- zinc-blende SnC in F-43m: r²SCAN lattice constant a 5.051 Å, density 6.737 g/cm³, mean distance to the nearest neighbour 2.187 Å, shortest distance between two atoms other than H 2.187 Å
- CrCTe in Pmn2_1, N-on-C substitution (N_{C}), x_N = 12.5%: GGA-PBE lattice constant a 3.385 Å, lattice constant b 4.761 Å, lattice constant c 5.790 Å, mean distance from the doped site to its 4 nearest neighbours 2.093 Å, change in volume per atom 0.141 %
- PtGeO3 in Cc: GGA-PBEsol lattice constant a 4.376 Å, lattice constant b 11.75 Å, lattice constant c 5.049 Å, β of the conventional cell 115.1 °
- ordered CdS0.5Se0.5 in P4/mmm, As-on-S substitution (As_{S}), x_As = 12.5%: GGA-PBEsol lattice constant a 3.921 Å, lattice constant c 5.525 Å, mean distance from the doped site to its 6 nearest neighbours 2.801 Å, change in volume per atom 0.731 %
- anatase IrO2 in I4_1/amd: GGA-PBEsol lattice constant a 3.880 Å, lattice constant c 9.604 Å, density 10.30 g/cm³, mean distance to the nearest neighbour 1.977 Å, shortest distance between two atoms 1.977 Å; vs experiment: IrO2 (tetragonal, P42/mnm): density = 11.66 g/cm³
- Ni3PdSi4 in Pm, In-on-Si substitution (In_{Si}) (site 4 of 4), x_In = 12.5%: GGA-PBEsol lattice constant a 5.442 Å, lattice constant b 3.249 Å, lattice constant c 5.901 Å, mean distance from the doped site to its 8 nearest neighbours 2.636 Å, change in volume per atom 4.134 %
- BiSbTe3, Sn-on-Sb substitution (Sn_{Sb}) in a sheet, 1 out of 4: GGA-PBEsol lattice constant a 4.290 Å, lattice constant b 7.434 Å, height between the outermost atoms 7.482 Å, mean distance from the doped site to its 6 nearest neighbours 3.067 Å, change in area per atom -0.018 %
- Hf2NbTi2C5 in R3m: GGA-PBE lattice constant a 3.183 Å, lattice constant c 38.82 Å
- CoAg in P-6m2: GGA-PBEsol lattice constant a 2.669 Å, lattice constant c 4.470 Å, density 10.05 g/cm³, mean distance to the nearest neighbour 2.669 Å, shortest distance between two atoms 2.669 Å
- BiSb3S3Te3, Cl substituting for Te (site 1 of 3) in a sheet, 1 in 6: GGA-PBE lattice constant a 4.122 Å, lattice constant b 7.294 Å, height between the outermost atoms 7.230 Å, mean distance from the doped site to its 6 nearest neighbours 3.088 Å, change in area per atom 0.928 %
- ScInAlN3 in I4mm: GGA-PBE lattice constant a 3.185 Å, lattice constant c 13.27 Å, density 5.645 g/cm³, mean distance to the nearest neighbour 2.088 Å, mean distance from In to its 6 nearest neighbours 2.272 Å
- ordered AlP0.5As0.5 in P-4m2: GGA-PBE lattice constant a 3.972 Å, lattice constant c 5.616 Å
- eitelite Na2MgC2O6: r²SCAN lattice constant a 4.923 Å, lattice constant c 16.17 Å; vs experiment: a = 4.96, c = 16.53 Å
- CdSiAs2 in R3m: GGA-PBEsol lattice constant a 4.096 Å, lattice constant c 20.30 Å
- HfZrTiN3 in C2, C-on-N substitution (C_{N}) (site 2 of 3), 1 out of 15: r²SCAN lattice constant a 5.487 Å, lattice constant b 9.488 Å, lattice constant c 3.165 Å, mean distance from the doped site to its 6 nearest neighbours 2.210 Å, change in volume per atom 0.551 %
- LiAuSn2 in P-3m1: LDA lattice constant a 4.300 Å, lattice constant c 5.265 Å, density 8.692 g/cm³, mean distance to the nearest neighbour 2.697 Å, shortest distance between two atoms 2.632 Å
- CuTe, isolated sheet: GGA-PBEsol lattice constant a 3.179 Å, lattice constant b 3.950 Å, height between the outermost atoms 3.836 Å
- Sn4As3 in R-3m: GGA-PBEsol lattice constant a 4.084 Å, lattice constant c 35.83 Å; vs experiment: a = 4.09, c = 36.06 Å (laitakarite type)
- CoAuSi2 in Pmn2_1, Cu-on-Au substitution (Cu_{Au}), x_Cu = 25%: GGA-PBEsol lattice constant a 3.457 Å, lattice constant b 5.342 Å, lattice constant c 5.794 Å, mean distance from the doped site to its 10 nearest neighbours 2.529 Å, change in volume per atom -3.166 %
- NaLaTi2O6 in Cmmm: GGA-PBE lattice constant a 7.771 Å, lattice constant b 7.775 Å, lattice constant c 3.929 Å, density 4.948 g/cm³, mean distance to the nearest neighbour 2.086 Å, mean distance from Ti to its 6 nearest neighbours 1.962 Å
- Cs3La3Si2I4 in Cc: GGA-PBE lattice constant a 10.24 Å, lattice constant b 14.52 Å, lattice constant c 15.59 Å, β of the conventional cell 107.4 °
- ordered Ta0.5Nb0.5N in Cm, Sb-on-Nb substitution (Sb_{Nb}) (site 1 of 2), 1 out of 6: GGA-PBE lattice constant a 7.796 Å, lattice constant b 2.965 Å, lattice constant c 7.812 Å, mean distance from the doped site to its 6 nearest neighbours 2.427 Å, change in volume per atom 2.243 %
- NbGe2 in P3_212: GGA-PBE lattice constant a 5.000 Å, lattice constant c 6.815 Å
- MgLiBi in F-43m: GGA-PBEsol lattice constant a 6.480 Å, density 5.863 g/cm³, mean distance to the nearest neighbour 2.806 Å, shortest distance between two atoms 2.806 Å; vs experiment: a = 6.76 Å (antifluorite type)
- AgI in I4/mmm, biaxially strained by -0.8% in the (001) plane: GGA-PBEsol lattice constant a 4.198 Å, lattice constant c 6.028 Å
- C15 ZrNi2: GGA-PBE lattice constant a 6.970 Å; vs experiment: a = 6.902 Å (C15, X-ray diffraction)
- Si4CGe3 in R3m, In-on-Si substitution (In_{Si}) (next to 4 Ge), x_In = 25%: r²SCAN lattice constant a 3.749 Å, lattice constant c 39.42 Å, mean distance from the doped site to its 4 nearest neighbours 2.633 Å, change in volume per atom 6.821 %
- SnGeSi2O8 in C2: GGA-PBE lattice constant a 7.292 Å, lattice constant b 7.273 Å, lattice constant c 7.361 Å, density 3.195 g/cm³, mean distance to the nearest neighbour 1.674 Å, mean distance from Sn to its 4 nearest neighbours 1.956 Å
- TiWAsP in Imm2: GGA-PBEsol lattice constant a 3.266 Å, lattice constant b 3.302 Å, lattice constant c 11.26 Å, density 9.233 g/cm³, mean distance to the nearest neighbour 2.481 Å, shortest distance between two atoms 2.459 Å
- cubic KTaO3, Ti-on-Ta substitution (Ti_{Ta}), 1 out of 8: GGA-PBEsol lattice constant a 3.986 Å, mean distance from the doped site to its 6 nearest neighbours 1.999 Å, change in volume per atom -0.295 %
- VTiSi2 in Pmmm: GGA-PBE lattice constant a 3.439 Å, lattice constant b 3.770 Å, lattice constant c 4.260 Å
- GaAl2AsSb2 in P3m1: GGA-PBE lattice constant a 4.288 Å, lattice constant c 10.50 Å, density 4.393 g/cm³, mean distance to the nearest neighbour 2.587 Å, shortest distance between two atoms 2.494 Å